With mBEEF, we obtain for CMn2 (#164) (in the CV2 lattice) a total magnetic moment per atom of 1.80 μ_B/atom.

With DFT-HSE06, we obtain for CrPt4Pd (#47) a total magnetic moment per atom of 0.31 μ_B/atom.

With LDA (VWN), we obtain for MgTiNi2 (#225) (in the MgZrNi2 lattice) a total magnetic moment per atom of 0.00 μ_B/atom.

Calculations on GdScO2 (R-3m) (at 4 GPa) with optB86b-vdW+U yield a total magnetic moment per atom of 1.75 μ_B/atom.

With DFT-r2SCAN, we obtain for CoB (P-6m2) (on the lattice of RuB) a total magnetic moment per atom of 0.51 μ_B/atom.

Calculations on Ba2OsBiO6 (R-3) with vdW-DF2 (remark: not the ground state) yield a total magnetic moment per atom of 0.30 μ_B/atom.

With LDA (VWN), we obtain for Fe3Ga (#71) ([010] axis strained by +2%, remaining dimensions unchanged) a total magnetic moment per atom of 1.69 μ_B/atom.

With DFT-r2SCAN, we obtain for Mn2GaSi (#123) (in the Mn2AlSi lattice) (remark: doubtful: the cells may be in different spin or electronic states, so their differences needn't come from the stated change) a total magnetic moment per atom of 1.11 μ_B/atom.

With DFT-PBEsol, we obtain for FeRh3Al2 (P4/mmm) (+3% uniaxial strain along [100], other dimensions held) a total magnetic moment per atom of 0.69 μ_B/atom.

Calculations on CoNi3 (#166) with PBEsol+SOC yield a total magnetic moment per atom of 0.89 μ_B/atom. Experimentally, CoNi3 (Fm-3m) has a saturation moment per atom of 0.9 μB (extrapolated to 0 K and infinite field, magnetic induction).

With WC, we obtain for FePd2Rh (#119) (at p = 4 GPa) a total magnetic moment per atom of 0.95 μ_B/atom.

With DFT (LDA), we obtain for FeB-type MnB a total magnetic moment per atom of 0.97 μ_B/atom. Measurements on it find a saturation moment per atom of 0.96 μB (extrapolated to 0 K).

Calculations on CoAu5 (#65) with r2SCAN-L (remark: not the ground state) yield a total magnetic moment per atom of 0.32 μ_B/atom.

With LAK, we obtain for CaMnS2O8 (#12) (in the CaCoS2O8 lattice) a total magnetic moment per atom of 0.42 μ_B/atom.

Calculations on MnGaGe (#129) (under +2.25% shear between [110] and [001]) with GAM yield a total magnetic moment per atom of 1.05 μ_B/atom. Experimentally, unstrained MnGaGe (Cu2Sb type, P4/nmm) has a saturation moment per atom of 0.553 μB.

With AM05, we obtain for MnPtNi4 (#65) a total magnetic moment per atom of 1.03 μ_B/atom.

Calculations on Ba2CrSbO6 (#225) (under biaxial strain of +1.5% in the (111) plane) with PBE0 yield a total magnetic moment per atom of 0.30 μ_B/atom.

With DFT-r2SCAN, we obtain for TbMn2B2 (#139) (remark: not the ground state) a total magnetic moment per atom of 2.02 μ_B/atom.

Calculations on ZrNbVN3 (#182) with HISS yield a total magnetic moment per atom of 0.14 μ_B/atom.

With DFT-r2SCAN, we obtain for Eu2O2Se (#164) (-1% [11-20] uniaxial strain) a total magnetic moment per atom of 2.40 μ_B/atom.

Calculations on antiperovskite Co3InN with M06-SX yield a total magnetic moment per atom of 0.61 μ_B/atom.

With PBEsol+SOC, we obtain for ScCuMnGe2 (#119) (in the YCuMnGe2 lattice) a total magnetic moment per atom of 0.62 μ_B/atom.

With DFT-PBEsol, we obtain for CoNiAg4 (#123) a total magnetic moment per atom of 0.29 μ_B/atom.

With DFT-r2SCAN, we obtain for ZrCoNi4 (F-43m) (at 2.5 GPa) a total magnetic moment per atom of 0.43 μ_B/atom.

Calculations on Ta2WCo (Fm-3m) (on the lattice of Ta2WRu) with DFT-HSE06 yield a total magnetic moment per atom of 0.29 μ_B/atom.

With DFT-PBEsol, we obtain for Sr6AlFeO2 (#225) (-1% [111] uniaxial strain) a total magnetic moment per atom of 0.19 μ_B/atom.

Calculations on Mn2PtSn (#216) with PBEsol+SOC (remark: not the ground state) yield a total magnetic moment per atom of 1.85 μ_B/atom.

Calculations on CeHCl2 (#194) with TM yield a total magnetic moment per atom of 0.25 μ_B/atom.

With MS2, we obtain for V2CoC (#160) (in the V2IrC lattice) (remark: doubtful) a total magnetic moment per atom of 0.26 μ_B/atom.

With OFR2, we obtain for V3Mo3Ni2 (#155) a total magnetic moment per atom of 0.17 μ_B/atom.

With TM, we obtain for VCu3 (#221) (in the VIr3 lattice) a total magnetic moment per atom of 0.79 μ_B/atom.

Calculations on Ti3MnAu8 (Immm) with DFT-PBEsol (remark: doubtful: it relaxed to a cell whose proportions differ from the given one's by over 8%) yield a total magnetic moment per atom of 0.37 μ_B/atom.